{"compound": "PdAuMn₂", "space_group": "Pmmm", "method": "LDA (VWN)", "electronic density of states near the Fermi level (within about 0.4 eV) [states/eV per atom]": 0.532, "largest on-site spin moment [μB]": 3.572}
{"compound": "W₂VNb", "space_group": "P2/m", "system": "P2/m order with 75% unlike pairs", "method": "PBEsol", "electronic density of states near the Fermi level (within about 0.4 eV) [states/eV per atom]": 0.754, "total energy with respect to the P2/m configuration with 50% unlike-atom pairs [meV per atom]": -2.470}
{"compound": "Si₂GeSn", "space_group": "Cm", "method": "PBEsol", "electronic density of states near the Fermi level (within about 0.4 eV) [states/eV per atom]": 0.096}
{"compound": "Sr2MnO3Cl", "space_group": "P4/nmm", "system": "spins ferromagnetic", "method": "PBEsol", "electronic density of states near the Fermi level (within about 0.4 eV) [states/eV per atom]": 0.171, "spin polarisation in the vicinity of the Fermi level [%]": 90.87, "largest on-site spin moment [μB]": 3.493}
{"compound": "WTi3Se5Te3", "space_group": "P3m1", "method": "rVV10", "electronic density of states near the Fermi level (within about 0.4 eV) [states/eV per atom]": 0.564}
{"compound": "Co₃RuSi₈", "space_group": "R3̄m", "system": "+2.4% biaxial strain in the (0001) plane", "method": "revTPSS", "electronic density of states near the Fermi level (within about 0.4 eV) [states/eV per atom]": 0.399}
{"compound": "Co8Si3Ge", "space_group": "Pm", "method": "r²SCAN", "electronic density of states near the Fermi level (within about 0.4 eV) [states/eV per atom]": 0.659, "spin polarisation in the vicinity of the Fermi level [%]": -39.24, "largest on-site spin moment [μB]": 1.177}
{"compound": "MnFe2CoNi8", "space_group": "Pmm2", "system": "+2.4% uniaxial strain along [010]", "method": "RPBE", "electronic density of states near the Fermi level (within about 0.4 eV) [states/eV per atom]": 0.793, "spin polarisation in the vicinity of the Fermi level [%]": -41.73, "largest on-site spin moment [μB]": 3.398}
{"compound": "WGeSi", "space_group": "Cm", "method": "PBEsol", "electronic density of states near the Fermi level (within about 0.4 eV) [states/eV per atom]": 0.200}
{"compound": "Ti₂ZrHfSi₈", "space_group": "Amm2", "system": "+1% biaxial strain in the (001) plane", "method": "AM05", "electronic density of states near the Fermi level (within about 0.4 eV) [states/eV per atom]": 0.283}
{"compound": "In₉MgLa₂", "space_group": "P3̄m1", "system": "-3% biaxial strain in the (0001) plane", "method": "r²SCAN", "electronic density of states near the Fermi level (within about 0.4 eV) [states/eV per atom]": 0.424, "elastic strain energy [meV per atom]": 19.19, "average of the two in-plane principal stresses (tension taken as positive) [GPa]": -4.157}
{"compound": "Mo6Cu7", "space_group": "R-3m", "system": "+1% biaxial strain in the (0001) plane", "method": "LDA (VWN)", "electronic density of states near the Fermi level (within about 0.4 eV) [states/eV per atom]": 0.828}
{"compound": "NbTa₂TiO₈", "space_group": "C2/m", "system": "on the lattice of TiV2NbO8", "method": "PBE", "electronic density of states near the Fermi level (within about 0.4 eV) [states/eV per atom]": 0.539}
{"compound": "NbCr₃Ta₂C₆", "space_group": "Pmmm", "system": "+1.5% uniaxial strain along [010]", "method": "RPBE", "electronic density of states near the Fermi level (within about 0.4 eV) [states/eV per atom]": 0.508, "spin polarisation in the vicinity of the Fermi level [%]": 37.99, "largest on-site spin moment [μB]": 2.077}
{"compound": "MoNb", "space_group": "I4₁/amd", "method": "rev-vdW-DF2", "electronic density of states near the Fermi level (within about 0.4 eV) [states/eV per atom]": 0.649}
{"compound": "MnCoSn4", "space_group": "I422", "method": "PBE", "remark": "doubtful", "electronic density of states near the Fermi level (within about 0.4 eV) [states/eV per atom]": 0.540, "largest on-site spin moment [μB]": 2.619}
{"compound": "Au2PdIn3Sn6", "space_group": "Cm", "method": "r²SCAN", "electronic density of states near the Fermi level (within about 0.4 eV) [states/eV per atom]": 0.397}
{"compound": "Nb₂CN", "space_group": "Pmmm", "system": "+0.75% uniaxial strain along [010]", "method": "PBE", "electronic density of states near the Fermi level (within about 0.4 eV) [states/eV per atom]": 0.427, "elastic strain energy [meV per atom]": 0.740, "uniaxial stress σ (positive in tension) [GPa]": 3.044}
{"compound": "Zr₇C₃N₄", "space_group": "C2/m", "method": "PBEsol", "electronic density of states near the Fermi level (within about 0.4 eV) [states/eV per atom]": 0.268}
{"compound": "InCuAg₂", "space_group": "P3m1", "method": "r²SCAN", "electronic density of states near the Fermi level (within about 0.4 eV) [states/eV per atom]": 0.282}
{"compound": "VMoNb₂O₈", "space_group": "Pm", "system": "+2% uniaxial strain along [100]", "method": "r²SCAN", "electronic density of states near the Fermi level (within about 0.4 eV) [states/eV per atom]": 0.366, "spin polarisation in the vicinity of the Fermi level [%]": 43.93, "largest on-site spin moment [μB]": 1.623}
{"compound": "Sn₃VS₇Se", "space_group": "P3m1", "system": "+2% biaxial strain in the (0001) plane, other dimensions held", "method": "r²SCAN", "electronic density of states near the Fermi level (within about 0.4 eV) [states/eV per atom]": 0.263, "spin polarisation in the vicinity of the Fermi level [%]": 79.80, "largest on-site spin moment [μB]": 1.497}
{"compound": "TaMo3S6Se2", "space_group": "Pm", "system": "+2% biaxial strain in the (001) plane", "method": "GFN1-xTB (tight binding)", "electronic density of states near the Fermi level (within about 0.4 eV) [states/eV per atom]": 0.281, "elastic strain energy [meV per atom]": 7.915, "average of the two in-plane principal stresses (tension taken as positive) [GPa]": 3.417}
{"compound": "BiLi₄Ag₂Sb", "space_group": "P4/nmm", "system": "+1% uniaxial strain along [100]", "method": "MS2", "electronic density of states near the Fermi level (within about 0.4 eV) [states/eV per atom]": 0.172}
{"compound": "Ta₃CN₂", "space_group": "Amm2", "system": "+2.25% uniaxial strain along [010]", "method": "r²SCAN", "electronic density of states near the Fermi level (within about 0.4 eV) [states/eV per atom]": 0.212}
{"compound": "MoWCr₂N₄", "space_group": "P3̄m1", "system": "P3m1 order with 18% unlike pairs", "method": "r2SCAN+rVV10", "electronic density of states near the Fermi level (within about 0.4 eV) [states/eV per atom]": 0.628}
{"compound": "Hf₅Si₃", "space_group": "P6₃/mcm", "method": "r²SCAN", "electronic density of states near the Fermi level (within about 0.4 eV) [states/eV per atom]": 0.455}
{"compound": "Hf2CN", "space_group": "P2/m", "method": "optB88-vdW", "electronic density of states near the Fermi level (within about 0.4 eV) [states/eV per atom]": 0.223}
{"compound": "WTa₅C₆", "space_group": "Cmmm", "method": "RPBE", "electronic density of states near the Fermi level (within about 0.4 eV) [states/eV per atom]": 0.347}
{"compound": "Ta₃Ti₂HfN₆", "space_group": "Pmm2", "system": "-1.5% uniaxial strain along [001]", "method": "AM05", "electronic density of states near the Fermi level (within about 0.4 eV) [states/eV per atom]": 0.415}
{"compound": "CaSnCuO3", "space_group": "P4mm", "method": "r²SCAN", "electronic density of states near the Fermi level (within about 0.4 eV) [states/eV per atom]": 0.285}
{"compound": "Mo₃Si₅C₈", "space_group": "P3m1", "system": "-0.75% biaxial strain in the (0001) plane", "method": "LDA", "electronic density of states near the Fermi level (within about 0.4 eV) [states/eV per atom]": 0.391, "elastic strain energy [meV per atom]": 2.428, "average of the two in-plane principal stresses (tension taken as positive) [GPa]": -3.633}